First-principles data

When the (0001) surface plane of Cl2 Ga4 Mg2 O2 S5 (P$\bar{3}$m1) (against: water) is calculated with r2SCAN+rVV10, the semilocal ionization energy is 8.58 eV and the electron affinity (semilocal DFT) is 7.51 eV.

When the (100) surface plane of ZnGa$_2$O$_4$ spinel is calculated with r2SCAN+rVV10, the semilocal ionization energy is 6.85 eV and the electron affinity (semilocal DFT) is 3.61 eV.

When the (0001) surface plane of As2 Li3 O9 Sb1 (P$\bar{3}$) is calculated with r2SCAN+rVV10, the semilocal ionization energy is 6.89 eV and the electron affinity (semilocal DFT) is 2.90 eV.

When the (0001) surface plane of Ge1 O7 S1 Se1 (P$\bar{3}$) is calculated with r2SCAN+rVV10, the semilocal ionization energy is 9.93 eV and the electron affinity (semilocal DFT) is 6.19 eV.

We ran r2SCAN+rVV10 on the (001) surface plane of Cu1 Mo1 O4 (P2$_1$/m) (remark: about 1.2 eV less on a face of like energy) and found that its semilocal ionization energy is 8.46 eV and its electron affinity (semilocal DFT) is 7.23 eV.

We ran r2SCAN+rVV10 on the (100) surface plane of Li2 O4 Te1 (P2$_1$/c) and found that its semilocal ionization energy is 5.51 eV and its electron affinity (semilocal DFT) is 2.73 eV.

When the (0001) surface plane of Mo2 Ni5 O14 Te1 (R3) is calculated with r2SCAN+U+rVV10, the semilocal ionization energy is 8.33 eV and the electron affinity (semilocal DFT) is 5.79 eV.

We ran r2SCAN on the (100) surface plane of Ba3 N1 O4 P1 (P2$_1$/c) and found that its semilocal ionization energy is 2.85 eV and its electron affinity (semilocal DFT) is -0.92 eV.